monoclinic HfO2(-111) hydroxylated to 2.3 OH/nm² at terminal sites and 2.3 OH/nm² at bridging sites, butanethiol adsorbed, cell footprint 1.31 nm² / rev-vdW-DF2//r2SCAN+rVV10 (remark: not checked against measurements) / molecular adsorption energy, E(surface + molecule) − E(surface) − E(molecule) -1.06 eV
methylated amorphous SiO2 (a model of SiOCH), with 2.8 Si-CH3 and 1.4 OH per nm², carrying the product of O-H* + CoCp(CO)2 → O-Co(CO)2* + CpH, H2 adsorbed, cell footprint 1.45 nm² / optB88-vdW//r2SCAN+rVV10 (remark: not checked against measurements; a structure isn't fully relaxed; one patch of a glass that a learned potential made; the slab may have a lower form) / molecular adsorption energy, E(surface + molecule) − E(surface) − E(molecule) -0.12 eV